Al3Zr (Pm-3m), 0.2 atomic percent excess aluminum by r²SCAN + dilute-defect thermodynamics (remark: this method missed its lab check on diffusion in compounds; a lower path may exist) -> effective E_a of diffusion by the divacancy mechanism at 300 °C, sum of formation and migration energies 3.36 eV
CoSi (P213), 0.2 at.% excess Co by PBEsol + dilute-defect thermodynamics (remark: the same calculation in r2SCAN missed its lab check on diffusion in compounds; a lower path may exist) -> effective E_a of diffusion by the divacancy mechanism at 300 °C, sum of formation and migration energies 4.39 eV